Calculated properties

Formula & Space group & Case & Theory & Remark & Result & observed \\
\hline
Zn₄Cd₄Se₇Te & Pmm2, no. 25 & neutral native Zn interstitial (Znᵢ), 32-atom cell, from the pure elements & DFT-HSE06 & doubtful: it includes the strain energy of another functional's geometry & formation enthalpy 2.62 eV & - \\
ilmenite-type TiZnO₃ & R3̄, no. 148 & Zn-site Se (Se_Zn), 1 in 8 & DFT-PBEsol & - & energy of substitution 4.30 eV & - \\
quartz (SiO₂) & P3₂21, no. 154 & Si-site Na (Na_Si), 1 in 9 & DFT-r2SCAN & - & computed largest gap near E_F 2.390 eV; computed occupied-unoccupied gap 1.653 eV & undoped SiO2 (hexagonal, P3121): band gap 8.9 eV (direct) \\
tetragonal VLaO₄ & - & La-site Er (Er_La), 1 in 6 & DFT-PBEsol & - & lattice parameter a 7.381 Å; cell parameter along the c axis 6.439 Å; average of the 8 shortest interatomic distances from the doping site 2.397 Å; ΔV/V (per-atom volumes) -2.104 % & - \\
Ca3Mg2Ag & C2/m & neutral B interstitial, 36-atom cell, from the pure elements & DFT-PBEsol & - & formation enthalpy 1.35 eV & - \\
InAg₃Mg₄ & P4/mmm, no. 123 & In-site Cd (Cd_In), 1 in 4 & DFT-r2SCAN & doubtful & density of electronic states g(E) within roughly 0.4 eV on either side of the Fermi level 0.243 states/eV per atom & - \\
Ti6Ga2C & Fm-3m & Zn substituting for Ga, 1 in 8 & DFT-PBEsol & - & lattice parameter a 8.102 Å; average of the 12 shortest interatomic distances from the doping site 2.870 Å; ΔV/V (per-atom volumes) -0.001 % & - \\
Cd3HgSeTe3 & Cm & (010) surface, 9.1 Å film & DFT-HSE06 & - & computed direct band gap 1.850 eV & - \\
Sc₃Mg₅ & Cmmm, no. 65 & Sc-site Mn (Mn_Sc) (14-fold site), 1 in 12 & HSE03 & - & density of electronic states g(E) within roughly 0.4 eV on either side of the Fermi level 0.668 states/eV per atom; spin polarisation in the vicinity of the Fermi level 0.33 %; maximum spin magnetic moment on a single atom 4.626 μ_B & - \\
WZn₂MnO₆ & R3, no. 146 & neutral interstitial F atom (Fᵢ), 40-atom cell & DFT-PBEsol & not the ground state & total magnetic moment per cell 19 μ_B; maximum spin magnetic moment on a single atom 4.047 μ_B & - \\
IrMg₂Si₂(100) slab & P4/mbm, no. 127 & 6.2 Å film & MS1 & - & work function φ 3.51 eV & - \\
TiMg₂O₄ & P4₁22, no. 91 & Ti-site Bi (Bi_Ti), 1 in 4 & LAK & - & total magnetic moment per cell 0.959 μ_B; maximum spin magnetic moment on a single atom 0.170 μ_B & - \\